## clausthalite (PbSe), point defect O_i[0], in the lead-rich limit, using a cell of 32 atoms
DFT-PBEsol results
E_form: -0.1 eV

## Sn2SSe2Te [P3m1], neutral Te-on-Se antisite (site 2 of 2), 24-atom cell, from the pure elements
PET-OMAD-S (machine-learned potential) results
remark: doubtful: it includes the strain energy of another functional's geometry
E_form: 0.4 eV

## ordered Ga0.6Al0.4P [Cm], point defect V_P[0] (site 2 of 5), 30-atom supercell, elemental reference states
DFT-r2SCAN results
remark: doubtful: it includes the strain energy of another functional's geometry
E_form: 4.6 eV

## zinc blende InN, point defect V_In[0], in the nitrogen-rich limit, using a cell of 32 atoms
MACE-MPA-0 (machine-learned potential) results
E_form: 4.7 eV

## barium strontium titanium oxide Ba2SrTi3O9 [Pmm2], point defect V_O[0] (site 1 of 6), 30-atom supercell, elemental reference states
DFT-r2SCAN results
remark: doubtful: it includes the strain energy of another functional's geometry
E_form: 5.9 eV

## sodium copper oxide Na3CuO2 [Ibam], point defect V_Cu[0], 24-atom supercell, elemental reference states
PET-OMat-S (machine-learned potential) results
E_form: 1.3 eV

## intermetallic LuCu4Al8 [Immm], point defect Lu_Cu[0], 26-atom supercell, elemental reference states
DFT-PBE results
E_form: 2.3 eV

## gallium aluminum phosphide GaAl2P3 [P3m1], point defect P_Ga[0], 24-atom supercell, elemental reference states
DFT (LDA) results
remark: doubtful: it includes the strain energy of another functional's geometry
E_form: 2.5 eV

## InCuSSe [R3m], point defect Cu_i[0], 28-atom supercell, elemental reference states
BLYP results
remark: doubtful: it includes the strain energy of another functional's geometry
E_form: 1.6 eV

## ordered Sc0.25Al0.75N [Pm-3m], point defect Al_Sc[0], 32-atom supercell, elemental reference states
DFT-PBE results
remark: doubtful: it includes the strain energy of another functional's geometry
E_form: -0.1 eV

## ordered W0.25Mo0.75Se2 [P-6m2], point defect V_Mo[0] (site 2 of 2), 36-atom supercell, elemental reference states
DFT (LDA) results
remark: doubtful: it includes the strain energy of another functional's geometry
E_form: 5.4 eV

## barium silver tin selenide BaAg2SnSe4 [I222], point defect Ag_Sn[0], 32-atom supercell, elemental reference states
SevenNet-l3i5 (machine-learned potential) results
E_form: 2.1 eV

## bismuth oxide Bi13O20 [I23], point defect V_Bi[0] (4-fold site), in the bismuth-rich limit, using a cell of 33 atoms
SevenNet-l3i5 (machine-learned potential) results
E_form: 5.0 eV

## vanadium molybdenum nitride VMoN2 [P-3m1], point defect H_i[0], 36-atom supercell, elemental reference states
revPBE results
remark: doubtful: it includes the strain energy of another functional's geometry
E_form: 2.3 eV

## w-BN [P63mc], neutral B vacancy, 36-atom cell, N-rich
MACE-MPA-0 (machine-learned potential) results
E_form: 2.5 eV

## cubic diamond (C), point defect Li_i[0], 32-atom supercell, elemental reference states
PET-OMat-S (machine-learned potential) results
E_form: 4.3 eV

## Ga3AlP2As2 [R3m], neutral P vacancy (site 2 of 2), 32-atom cell, from the pure elements
WC results
remark: doubtful: it includes the strain energy of another functional's geometry
E_form: 3.2 eV

## SiC [Amm2], point defect V_C[0] (next to 2 C), biaxially strained by +3% in the ordered crystal's own (001) plane, supercell of 32 atoms, silicon-rich
DFT-PBEsol results
E_form: 1.9 eV

## intermetallic IrCu4Al5 [P4/m], point defect V_Al[0] (8-fold site), 30-atom supercell, elemental reference states
revPBE results
remark: doubtful: it includes the strain energy of another functional's geometry
E_form: 0.5 eV

## zinc blende ZnO, point defect V_O[0], in the zinc-rich limit, using a cell of 32 atoms
DFT-PBE results
E_form: 0.8 eV

## niobium molybdenum selenide NbMoSe4 [Cm], point defect V_Nb[0], 36-atom supercell, elemental reference states
PBE+D3(BJ) results
E_form: 5.3 eV

## ordered W0.5Mo0.5Se2 [P-3m1], point defect W_i[0], 36-atom supercell, elemental reference states
rev-vdW-DF2 results
E_form: 4.8 eV

## InGaAlAs3 [P1], neutral In-on-Ga antisite (site 2 of 2), 24-atom cell, from the pure elements
PBE+D3 results
remark: doubtful: it includes the strain energy of another functional's geometry
E_form: 0.2 eV

## B3P2Sb [P3m1], neutral P vacancy (site 1 of 2), 24-atom cell, from the pure elements
DFT (LDA) results
remark: doubtful: it includes the strain energy of another functional's geometry
E_form: 4.1 eV